{"compound": "5-layer stack of BN in Ab Bc Ca Ac Ba stacking", "system": "registry given bottom first, anions in caps", "method": "optB86b-vdW", "remark": "not checked against measurements", "valence band maximum with respect to the top-surface vacuum level [eV]": -5.862, "conduction band edge Ec relative to the vacuum level on the upper side [eV]": -1.903}